Simulation summary

crystal	symmetry	method	formation energy [eV/atom]
ZnInNS	R3m	r2SCAN+rVV10	-0.51